DFT results

Sc3Ti5P8 (R-3m)
functional: PET-OMat-S (machine-learned potential)
shear modulus (Hill average): 64.98 GPa
Young's modulus (Hill average): 164.5 GPa
elastic constant C11: 198.7 GPa
elastic constant C12: 63.00 GPa
elastic constant C13: 88.03 GPa
elastic constant C33: 176.7 GPa

La3ZnO (Pm-3m, no. 221)
functional: MACE-MPA-0 (machine-learned potential)
shear modulus (Hill average): 28.17 GPa
Young's modulus (Hill average): 73.63 GPa
elastic constant C11: 108.8 GPa
elastic constant C12: 40.94 GPa
elastic constant C44: 24.87 GPa
Poisson's ratio (Hill average): 0.307

Cd4SnS5 (I4/mmm, no. 139)
functional: MACE-MPA-0 (machine-learned potential)
shear modulus (Hill average): 26.54 GPa
Young's modulus (Hill average): 69.99 GPa
elastic constant C11: 98.02 GPa
elastic constant C12: 49.30 GPa
elastic constant C13: 45.22 GPa
elastic constant C33: 102.5 GPa

Fe3Co3Ni2 (P4mm, no. 99)
functional: MACE-MPA-0 (machine-learned potential)
shear modulus (Hill average): 74.02 GPa
Young's modulus (Hill average): 196.9 GPa
elastic constant C11: 232.4 GPa
elastic constant C12: 179.0 GPa
elastic constant C13: 171.5 GPa
elastic constant C33: 231.8 GPa

Sr2ZnH6 (P-3m1, no. 164)
functional: SevenNet-0 (machine-learned potential)
shear modulus (Hill average): 23.18 GPa
Young's modulus (Hill average): 57.69 GPa
elastic constant C11: 80.35 GPa
elastic constant C12: 23.17 GPa
elastic constant C13: 18.86 GPa
elastic constant C33: 60.19 GPa

BeSnPSb (Cc, no. 9)
functional: PET-MAD-S 1.6 (machine-learned potential)
shear modulus (Hill average): 39.62 GPa
Young's modulus (Hill average): 97.78 GPa
Poisson's ratio (Hill average): 0.234
longitudinal speed of sound in a polycrystal: 4.804 km/s
transverse speed of sound in a polycrystal: 2.832 km/s
elastic Debye temperature: 325.9 K

Ti3Nb3Pd2 (R32, no. 155)
functional: PET-OMat-S (machine-learned potential)
shear modulus (Hill average): 65.67 GPa
Young's modulus (Hill average): 172.2 GPa
elastic constant C11: 236.1 GPa
elastic constant C12: 104.8 GPa
elastic constant C13: 117.2 GPa
elastic constant C33: 218.4 GPa

TiWMoCo (Imm2, no. 44)
functional: PET-OMat-S (machine-learned potential)
shear modulus (Hill average): 67.15 GPa
Young's modulus (Hill average): 181.4 GPa
Poisson's ratio (Hill average): 0.351
longitudinal speed of sound in a polycrystal: 5.186 km/s
transverse speed of sound in a polycrystal: 2.486 km/s
elastic Debye temperature: 339.2 K

MgCd4Zn2Te7 (Imm2, no. 44)
functional: PET-MAD-S 1.6 (machine-learned potential)
shear modulus (Hill average): 15.46 GPa
Young's modulus (Hill average): 41.06 GPa
Poisson's ratio (Hill average): 0.328
longitudinal speed of sound in a polycrystal: 3.347 km/s
transverse speed of sound in a polycrystal: 1.693 km/s
elastic Debye temperature: 176.3 K

Ru3Cu7 (Cm, no. 8)
functional: SevenNet-l3i5 (machine-learned potential)
shear modulus (Hill average): 36.92 GPa
Young's modulus (Hill average): 102.9 GPa
Poisson's ratio (Hill average): 0.393
longitudinal speed of sound in a polycrystal: 4.629 km/s
transverse speed of sound in a polycrystal: 1.942 km/s
elastic Debye temperature: 280.4 K

MgAl2Te4 (Ama2, no. 40), on the lattice of MgGa2Te4
functional: GGA-PBEsol
shear modulus (Hill average): 14.66 GPa
Young's modulus (Hill average): 37.82 GPa
Poisson's ratio (Hill average): 0.290
longitudinal speed of sound in a polycrystal: 3.345 km/s
transverse speed of sound in a polycrystal: 1.820 km/s

Co2C (Pbcn, no. 60)
functional: SevenNet-l3i5 (machine-learned potential)
shear modulus (Hill average): 45.94 GPa
Young's modulus (Hill average): 129.8 GPa
Poisson's ratio (Hill average): 0.413
longitudinal speed of sound in a polycrystal: 6.310 km/s
transverse speed of sound in a polycrystal: 2.429 km/s
elastic Debye temperature: 390.9 K

Pt7Al3 (C2/m, no. 12)
functional: MACE-MPA-0 (machine-learned potential)
shear modulus (Hill average): 63.10 GPa
Young's modulus (Hill average): 172.2 GPa
Poisson's ratio (Hill average): 0.364
longitudinal speed of sound in a polycrystal: 4.295 km/s
transverse speed of sound in a polycrystal: 1.985 km/s
elastic Debye temperature: 269.9 K

CoIr6Al (P4/mmm)
functional: PET-OMat-S (machine-learned potential)
shear modulus (Hill average): 153.9 GPa
Young's modulus (Hill average): 390.0 GPa
elastic constant C11: 425.7 GPa
elastic constant C12: 198.2 GPa
elastic constant C13: 199.3 GPa
elastic constant C33: 464.2 GPa

Sc3Mn2Pd (P4/mmm)
functional: MACE-MPA-0 (machine-learned potential)
shear modulus (Hill average): 33.18 GPa
Young's modulus (Hill average): 85.57 GPa
elastic constant C11: 98.52 GPa
elastic constant C12: 50.84 GPa
elastic constant C13: 56.10 GPa
elastic constant C33: 87.46 GPa

NbAu (P4/mmm, no. 123)
functional: MACE-MPA-0 (machine-learned potential)
shear modulus (Hill average): 66.17 GPa
Young's modulus (Hill average): 178.9 GPa
elastic constant C11: 284.5 GPa
elastic constant C12: 146.1 GPa
elastic constant C13: 170.1 GPa
elastic constant C33: 273.1 GPa

Sc3Se2S (Immm, no. 71)
functional: MACE-MPA-0 (machine-learned potential)
shear modulus (Hill average): 43.67 GPa
Young's modulus (Hill average): 110.2 GPa
Poisson's ratio (Hill average): 0.262
longitudinal speed of sound in a polycrystal: 5.436 km/s
transverse speed of sound in a polycrystal: 3.087 km/s
elastic Debye temperature: 378.8 K

Y2HfCu6 (P6/mmm, no. 191)
functional: PET-OMat-S (machine-learned potential)
shear modulus (Hill average): 21.42 GPa
Young's modulus (Hill average): 59.47 GPa
elastic constant C11: 145.0 GPa
elastic constant C12: 106.0 GPa
elastic constant C13: 69.36 GPa
elastic constant C33: 84.92 GPa

Pb2ZrTiO6 (Pmm2, no. 25)
functional: MACE-MPA-0 (machine-learned potential)
remark: doubtful: it relaxed to a cell whose proportions differ from the given one's by over 8%
shear modulus (Hill average): 24.03 GPa
Young's modulus (Hill average): 64.03 GPa
Poisson's ratio (Hill average): 0.332
longitudinal speed of sound in a polycrystal: 3.614 km/s
transverse speed of sound in a polycrystal: 1.812 km/s
elastic Debye temperature: 246.8 K
experimental value: PbZr0.5Ti0.5O3 (alloy): shear modulus 30 GPa (ceramic, sample possibly porous)

Rb4KNaLi2Te4 (I-42m)
functional: PET-OMat-S (machine-learned potential)
shear modulus (Hill average): 5.85 GPa
Young's modulus (Hill average): 15.56 GPa
elastic constant C11: 26.56 GPa
elastic constant C12: 8.19 GPa
elastic constant C13: 11.12 GPa
elastic constant C33: 23.24 GPa

GdCuOSe (P4/nmm)
functional: SevenNet-0 (machine-learned potential)
shear modulus (Hill average): 26.14 GPa
Young's modulus (Hill average): 71.03 GPa
elastic constant C11: 152.5 GPa
elastic constant C12: 58.02 GPa
elastic constant C13: 58.63 GPa
elastic constant C33: 107.6 GPa

LaSiNbO6 (P-31c)
functional: r²SCAN
shear modulus (Hill average): 63.86 GPa
Young's modulus (Hill average): 169.7 GPa
elastic constant C11: 313.7 GPa
elastic constant C12: 152.2 GPa
elastic constant C13: 102.4 GPa

ScRhSnAl4 (P4/mmm, no. 123), on the lattice of ScRhGaAl4
functional: PET-OMat-S (machine-learned potential)
shear modulus (Hill average): 55.08 GPa
Young's modulus (Hill average): 143.8 GPa
elastic constant C11: 221.3 GPa
elastic constant C12: 67.18 GPa
elastic constant C13: 81.13 GPa
elastic constant C33: 203.3 GPa

K5CuO2Te (P4/mmm, no. 123)
functional: r²SCAN
shear modulus (Hill average): 11.53 GPa
Young's modulus (Hill average): 30.02 GPa
elastic constant C11: 46.65 GPa
elastic constant C12: 9.60 GPa
elastic constant C13: 16.32 GPa